Ag2HgSiSe3S (P1) by r2SCAN => calculated band gap 1.10 eV
YMoN3 (C2/c) by DD-r2SCANH with spin-orbit coupling => calculated band gap 3.17 eV
NaGaGe2O6 pyroxene by HSE06 => calculated band gap 4.83 eV
MgZn4S5 (P3m1) by QSGW => calculated band gap 4.48 eV
CdZn2S3 (Cmc2_1) by HSE06 => calculated band gap 2.95 eV
Fe11Pt5 (P4/mmm) by r2SCAN => calculated band gap 0.00 eV
Ti3SnO8 (P2) by HSE06 => calculated band gap 4.01 eV
Sr3Ga2As4 (C2/c) by HSE06 => calculated band gap 1.36 eV
CuNbO3 (C2/m) by HSE06 => calculated band gap 1.97 eV [measured: band gap 2.0 eV (monoclinic)]
CaFe2P2 (I4/mmm) by r2SCAN+rVV10 => calculated band gap 0.00 eV
ScP5 (P21/m) by HSE06 => calculated band gap 0.70 eV
SrGdCuSe3 (Pnma) by HSE06 => calculated band gap 1.86 eV
CsMg4P3 (P4/mmm) by HSE06 => calculated band gap 2.02 eV
Cd4ZnSe5 (I-4) by HSE06 => calculated band gap 1.60 eV
Cu2MgSiTe2S2 (C2) by r2SCAN => calculated band gap 1.59 eV
La2CoO4 (P42/ncm) by HSE06 => calculated band gap 3.27 eV